First-principles data

[PBEsol] monoclinic Ba3MoO6 (C2/m, no. 12), shear strain of +2.25% between the [100] and [010] directions: conduction-band effective mass = 0.80 m_0
[PBEsol] cubic MnCo2Al (Fm-3m, no. 225), biaxial ε_∥ = -1.5%, (001) plane: electronic density of states near the Fermi level (within about 0.2 eV) = 0.525 states/eV per atom, Fermi velocity averaged over the Fermi surface = 1.537 10⁵ m/s, spin polarization near the Fermi level = 85.66 %, highest spin magnetic moment among all atomic sites = 2.580 Bohr magnetons, magneto-crystalline anisotropy energy per atom (positive values indicate an easy axis) = 0.029 meV/atom, K_u = 0.423 MJ/m³
[r2SCAN-L] Os8Al (I4/mmm): electronic density of states near the Fermi level (within about 0.2 eV) = 1.139 states/eV per atom
[r2SCAN] MoAu3Ni (C2/c): volume = 15.7 Å³/atom